Computed values

CuPt3Y2 (#194) by DFT (r2SCAN) → electronic DOS in a window of about ±0.4 eV centered on the Fermi energy 0.401 states/eV per atom
Pd3Ge (#140) by DFT (r2SCAN) → electronic DOS in a window of about ±0.4 eV centered on the Fermi energy 0.297 states/eV per atom
Pt2YLa2 (#127), neutral Y-on-La antisite defect, 30-atom cell by DFT (r2SCAN) → electronic DOS in a window of about ±0.4 eV centered on the Fermi energy 0.926 states/eV per atom
TaSc2MgN4 (#10), neutral Sc-site vacancy (site 2 of 2), 32-atom cell by r2SCAN-L → electronic DOS in a window of about ±0.4 eV centered on the Fermi energy 0.056 states/eV per atom
Sn4TaTi (#140), neutral Ta-site vacancy, 24-atom cell by DFT (PBEsol) → electronic DOS in a window of about ±0.4 eV centered on the Fermi energy 0.676 states/eV per atom
Sc8C2O (#12), neutral C-site vacancy, 33-atom cell by DFT (r2SCAN) → electronic DOS in a window of about ±0.4 eV centered on the Fermi energy 1.072 states/eV per atom
pyrite-type palladium diselenide, Ti substituting for Pd, 1 in 8 by hybrid DFT (HSE06) → electronic DOS in a window of about ±0.4 eV centered on the Fermi energy 0.482 states/eV per atom
ZnNb4Si (#124), neutral Nb-site vacancy, 24-atom cell by DFT (PBEsol) → electronic DOS in a window of about ±0.4 eV centered on the Fermi energy 0.754 states/eV per atom
TiHfTe4 (#10), In substituting for Hf, 1 in 4 by rVV10 → electronic DOS in a window of about ±0.4 eV centered on the Fermi energy 0.473 states/eV per atom
Ga3FeMg2 (#63) by DFT (r2SCAN) → electronic DOS in a window of about ±0.4 eV centered on the Fermi energy 0.334 states/eV per atom, spin polarisation near the Fermi level -10.10 %, highest spin magnetic moment among all atomic sites 2.471 μB
Mo2Ti3Si3 (#38), Sn substituting for Si (site 4 of 4), 8.33% Sn by hybrid DFT (HSE06) → electronic DOS in a window of about ±0.4 eV centered on the Fermi energy 0.451 states/eV per atom
Ba2IrBiN (P4/mmm), Pt substituting for Ir, 1 in 6 by rev-vdW-DF2 → electronic DOS in a window of about ±0.4 eV centered on the Fermi energy 0.389 states/eV per atom
Hf2Zr2NbS10 (P-3m1), neutral Hf vacancy, 45-atom cell by r2SCAN-L (remark: doubtful: the cells may differ in a second way, such as a distortion that only some of them made, so their differences needn't come from the stated change) → electronic DOS in a window of about ±0.4 eV centered on the Fermi energy 0.135 states/eV per atom
RuGa (P4/mmm), In substituting for Ga, under -1.5% of biaxial strain in the (001) plane, 25% In by MGGAC → electronic DOS in a window of about ±0.4 eV centered on the Fermi energy 0.813 states/eV per atom
Al (I4/mmm), Ru substituting for Al, 1.56% Ru by DFT (r2SCAN) → electronic DOS in a window of about ±0.4 eV centered on the Fermi energy 0.347 states/eV per atom
Nb4Ba3KO12 (#123) by DFT (LDA) → electronic DOS in a window of about ±0.4 eV centered on the Fermi energy 0.223 states/eV per atom